We ran r2SCAN on BiSn2Te2 in R3m, #160 and found that its volume per atom is 31.8 Å³/atom.
When Cs2Te3 in Cmc21, #36 is calculated with an independent-particle absorption spectrum (r²SCAN+rVV10, shifted to HSE06's gap), the optical anisotropy Δn (589 nm) is 1.443, the index of refraction n for 589 nm light is 3.30 and the computed absorption onset offset E_onset − Eg is 0.10 eV.
When YPd2Be2 in I4/mmm is calculated with r2SCAN, the electrical resistivity due to phonon scattering at 300 K in the direction of highest conductivity, calculated with r²SCAN is 11.46 μΩ cm, the maximum-to-minimum directional resistivity ratio from the r²SCAN functional is 1.4, the ρph(77 K) from Ziman's formula with r2SCAN is 1.84 μΩ cm, the temperature coefficient of the phonon-limited resistivity at 300 K is 0.40 % per K, the Drude relaxation time at 300 K (r2SCAN) is 11.2 fs and the ħω_p (r²SCAN) is 5.55 eV.
We ran HSE06 on ScOCl (scandium oxide chloride) in P-6m2, #187 and found that its computed Eg is 3.90 eV.